DFT results

TiRhGa in P6₃/mmc; HSE06; formation energy per atom: -0.88 eV per atom
CsKSbH in P3m1; HSE06; formation energy per atom: -0.33 eV per atom
Lu₄NbV₃Si₄ in I4̄2m; BEEF-vdW; formation energy per atom: -0.57 eV per atom
common salt in Cmcm; PET-OMat-S (machine-learned potential) (remark: doubtful: it includes the strain energy of another functional's geometry); formation energy per atom: -1.88 eV per atom; vs measured: NaCl (phase not stated): formation enthalpy = -411.2 kJ/mol, or -2.131 eV/atom (standard enthalpy)